DFT results

prereaction complex for gas-phase formation of In(CH3)2(OOH) and CH4 from In(CH3)3 and H2O2 by protonolysis, calculated as a singlet / ωB97X-D3(BJ) / In-C bond length (bond that breaks during the reaction) 2.18 Å / Mayer bond order of the In–C bond broken in the reaction 0.97 / H-O bond length (bond that breaks during the reaction) 0.98 Å / Mayer bond order of the H–O bond broken in the reaction 0.94 / In–O distance (bond formed in the reaction) 2.49 Å / Mayer bond order of the new In–O bond made by the reaction 0.21